Formula, Symmetry, System, Method, Remark, Result
Zr4N3, "R3m, No. 160", +1.6% isotropic strain within the (0001) plane, MACE-MPA-0 (machine-learned potential), -, strain energy 7.593 meV/atom; direction-averaged in-plane stress σip (positive for tension) 5.330 GPa
Ni5AgIn9, "P31m, No. 157", +1% isotropic strain within the (0001) plane, r²SCAN, doubtful, strain energy 2.375 meV/atom
Na5NpO6, "C2/m, No. 12", +2.25% isotropic strain within the (100) plane, r2SCAN+D3(BJ)+SOC, -, strain energy 5.117 meV/atom; direction-averaged in-plane stress σip (positive for tension) 2.808 GPa
Sn3Ge12Si, "R3m, No. 160", -1.6% isotropic strain within the (0001) plane, GGA-PBEsol, doubtful, strain energy 5.646 meV/atom
Zn3PrBi2, P-3m1, "+3.6% biaxial strain in the (0001) plane, other dimensions held", PET-OMat-S (machine-learned potential), -, strain energy 18.48 meV/atom; direction-averaged in-plane stress σip (positive for tension) 3.003 GPa
ZrIr2Au, P4/mmm, -2% uniaxial strain along [001], PET-OMAD-S (machine-learned potential), -, strain energy 5.349 meV/atom; uniaxial stress σ (positive in tension) -5.486 GPa
Zr5Si4, "R-3m, No. 166", +1.5% isotropic strain within the (0001) plane, GGA-PBEsol, doubtful, strain energy 2.223 meV/atom
RuAl2, "I4/mmm, No. 139", "uniaxial ε_[001] = +1%, ε⊥ = 0", revTPSS, -, strain energy 1.162 meV/atom; uniaxial stress σ (positive in tension) 2.749 GPa